Computed values

[DFT-PBEsol] (10-11) VCo6Ge6 surface (space group #191), film thickness 3.7 Å: magnetization M = 0.38 μB per atom
[HISS] (110) cesium sodium iron chloride double perovskite surface (space group #225), film thickness 7.3 Å: magnetization M = 0.50 μB per atom
[SOGGA] (100) Ni3Fe surface (space group #129), film thickness 7.3 Å: magnetization M = 1.17 μB per atom
[DFT-r2SCAN] Co3Pt2Al (space group #123): magnetization M = 0.96 μB per atom